Within DFT (PBEsol), a (110)-oriented film of boron nitride (about 8 Å thick, with gallium in place of the outermost boron) is found to have a WF of 3.14 eV.

Within DFT (PBEsol), CrB-type calcium monosilicide(100) surface (t_film = 11.2 Å) is found to have a WF of 3.54 eV.